Computed values

Q: What does SevenNet-l3i5 (machine-learned potential) give for Ir3Si (Pm-3m) (remark: without LO-TO splitting)?
A: The highest zone-center phonon frequency is 172 cm-1.

Task: estimate the HSE06@PBE result for MgCd2S3 (P63mc).
Answer: calculated band gap 2.50 eV